{"formula": "WSTe", "sg": "R3m, rhombohedral", "xc": "PBE+D3(BJ)", "density [g/cm³]": 9.246, "mean distance to the nearest neighbour [Å]": 2.523, "lattice constant a [Å]": 3.326, "lattice constant c [Å]": 19.31, "mean distance from the W site to its 6 nearest neighbours [Å]": 2.572}
{"formula": "SnGe9Si2", "sg": "P3m1", "case": "+1.2% biaxial strain in the (0001) plane", "xc": "GFN1-xTB (tight binding)", "energy relative to the unstrained cell [meV/atom]": 2.915, "mean in-plane stress, positive in tension [GPa]": 1.567}
{"formula": "ordered Mo0.75W0.25S1.25Se0.75", "sg": "P3m1, trigonal", "case": "-0.8% biaxial strain in the (0001) plane", "xc": "PBE+D3(BJ)", "theoretical smallest direct gap [eV]": 1.486}
{"formula": "C", "case": "sheet, -2% uniaxial strain in its plane, at right angles to a shortest lattice vector", "xc": "PBEsol", "energy relative to the unstrained cell [meV/atom]": 12.77, "uniaxial stress, positive in tension [N/m]": -7.221}
{"formula": "ordered W0.25Mo0.75S0.25Se1.75", "sg": "P3m1, trigonal", "xc": "rev-vdW-DF2", "formation energy [eV per atom]": -0.69}
{"formula": "CaMn2Al9", "sg": "P6/mmm, hexagonal", "xc": "PBE", "lattice constant a [Å]": 8.382, "lattice constant c [Å]": 3.357}
{"formula": "cadmium dichloride (CdCl2)", "case": "free-standing 2D crystal", "xc": "r2SCAN", "mean in-plane Young's modulus of the sheet [N/m]": 28.47}
{"formula": "Si6C5Ge", "sg": "Cm, monoclinic", "case": "+1.6% uniaxial strain along [001]", "xc": "PBEsol", "lattice constant a [Å]": 14.10, "lattice constant b [Å]": 3.115, "lattice constant c [Å]": 6.594, "density [g/cm³]": 3.552, "mean distance to the nearest neighbour [Å]": 1.929, "shortest distance from C to its first shell of neighbours [Å]": 1.885}